DFT results

cubic BAs (space group F-43m), Ti on B's site, charge -1, 2 unpaired electrons, Ti relaxed off the site, like an interstitial beside a vacancy by HSE06 hybrid DFT (remark: from a small supercell, whose images affect the defect strongly) -> d(Ti–B) for the 3 closest B neighboring Ti or its starting site 2.21 Å, Ti–B stretching force constant for the 3 nearest B atoms among the neighbors of Ti and of its initial site 5.0 eV/Å², d(Ti–As) for the 3 closest As neighboring Ti or its starting site 2.39 Å, Ti–As stretching force constant for the 3 nearest As atoms among the neighbors of Ti and of its initial site 9.6 eV/Å², Ti–As distance (4th to 6th nearest As among the neighbors of Ti and of its initial site) 2.59 Å, Ti–As stretching force constant for the 4th to 6th nearest As among the neighbors of Ti and of its initial site 6.2 eV/Å²